DFT results

| compound | symmetry | system | experiment | theory | remark | CBM effective mass [mₑ] |
|---|---|---|---|---|---|---|
| 27R-SiC | R3m | - | SiC (α, P63mc): electron mass 0.6 m_e (averaged effective mass) | AM05 | - | 0.39 |
| In2Ga3P4As | Imm2 | -0.8% biaxial strain in the (010) plane | - | revPBE | - | 0.07 |
| Pb2BiNbO6 | Pmm2 | - | - | PBE | - | 0.56 |
| CsFeS2 | Immm | +1.5% uniaxial strain along [010], other dimensions held | - | r²SCAN+rVV10 | doubtful | 4.67 |
| AlGaYN3 | P3m1 | on the lattice of ScGaAlN3 | - | PBE | - | 0.26 |
| AgCs3O | P63/mmc | - | - | LDA | - | 0.57 |
| Ti2BiKO6 | Pmm2 | - | - | r2SCAN | - | 1.26 |
| Ge2ZrSiO6 | Pmm2 | on the lattice of Ge2ZrTiO6 | - | mBJ | - | 0.49 |
| rhombohedral TiBaO3 | - | - | TiBaO3 (P4mm): electron mass 6.5 m_e | GLLB-SC | - | 1.20 |
| monoclinic WNiO4 | - | - | - | PW91 | - | 0.95 |
| half-Heusler NiYSb | - | - | - | r2SCAN | - | 0.77 |
| Ba3ZrTi2O9 | Amm2 | +1% biaxial strain in the (001) plane | - | r²SCAN+D3(BJ)-ATM | - | 0.92 |